compound & symmetry & case & functional & remark & surface energy [J/m²] & experiment \\
\hline
(0 0 1) orthorhombic zinc monoantimonide surface & Pbca & 8.1-Å-thick slab & DFT-PBEsol & - & 0.35 & - \\
(11$\bar{2}$0) wurtzite indium monophosphide surface & - & 8.4-Å-thick slab & DFT-PBE & - & 0.50 & InP (F-43m): surface energy 0.86 J/m² ((110) face, fracture surface energy) \\
(1 1 0) B2 MgSc surface & - & 7.6-Å-thick slab & r²SCAN+rVV10 & - & 1.28 & - \\
(10$\bar{1}$0) Al1 In2 P3 surface & P$\bar{3}$m1 & 9.8-Å-thick slab & DFT-PBE & doubtful: it includes the strain energy of another functional's geometry & 0.56 & - \\
(1 0 0) As1 Si1 Ta1 surface & P4/nmm & 7.0-Å-thick slab & rVV10 & doubtful: it includes the strain energy of another functional's geometry & 1.99 & - \\
(1 0 0) As2 Ba2 Pb1 surface & Cmc2$_1$ & 6.7-Å-thick slab & DFT-PBEsol & - & 0.65 & - \\
(0 1 0) Al1 As3 Ga1 In1 surface & Imm2 & 8.3-Å-thick slab & MACE-MPA-0 (machine-learned potential) & - & 0.52 & - \\
(1 1 0) Al2 Cu1 Ru1 surface & P4/mmm & 4.3-Å-thick slab & DFT (LDA) & doubtful: it includes the strain energy of another functional's geometry & 2.05 & - \\
(11$\bar{2}$0) C2 Ti1 V1 surface & R$\bar{3}$m & 9.0-Å-thick slab & DFT-PBE & - & 3.27 & - \\
(10$\bar{1}$0) Ni1 Pt1 surface & R$\bar{3}$m & 3.9-Å-thick slab & PET-OMat-S (machine-learned potential) & - & 1.96 & - \\
(1 1 0) antifluorite sodium monosulfide surface & - & 7.0-Å-thick slab & revPBE+D3 & doubtful: it includes the strain energy of another functional's geometry & 0.60 & - \\
(11$\bar{2}$0) hexagonal molybdenum monophosphide surface & - & 6.4-Å-thick slab & DFT-PBE & doubtful: it includes the strain energy of another functional's geometry & 2.40 & - \\
(0001) hexagonal lanthanum trichloride surface & P6$_3$/m & 8.7-Å-thick slab & DFT-r2SCAN & - & 0.38 & - \\
(11$\bar{2}$0) In1 O4 Sc1 Zn1 surface & R3m & 5.1-Å-thick slab & DFT-PBE & doubtful: it includes the strain energy of another functional's geometry & 1.20 & - \\
Pt2Mo-type VNi2 & Immm & (100) surface, 5.0 Å film & DFT-PBE & doubtful: it includes the strain energy of another functional's geometry & 2.91 & - \\
(0001) hexagonal close-packed elemental lead surface & - & 8.8-Å-thick slab & DFT-PBEsol & doubtful: it includes the strain energy of another functional's geometry & 0.47 & Pb (Fm-3m): mean surface energy 0.62 J/m² (high temperature, near melting point) \\